Computed values

crystal & space group & system & functional & result \\
\hline
IrCo6 & P-6m2, No. 187 & Pd on the Co site (site 4 of 7), 2.08% Pd substitution & BEEF-vdW & density of states within about 0.4 eV of the Fermi level 1.038 states/eV per atom; spin polarisation near the Fermi level -40.60 %; net spin moment of the cell 79.73 μB; largest spin moment on one atom 1.735 μB \\
TiCr2Mn & F-43m, No. 216 & - & HSE03 & density of states within about 0.4 eV of the Fermi level 0.672 states/eV per atom \\
CrMn3Ni2 & Amm2, No. 38 & - & DFT (r2SCAN) & density of states within about 0.4 eV of the Fermi level 1.229 states/eV per atom \\
Co3Ag3Cu2 & R3m, No. 160 & Mn on the Cu site (next to 6 Co and 6 Cu), 25% Mn substitution & r2SCAN+rVV10 & density of states within about 0.4 eV of the Fermi level 0.554 states/eV per atom; spin polarisation near the Fermi level -50.32 %; net spin moment of the cell 14.68 μB; largest spin moment on one atom 3.576 μB \\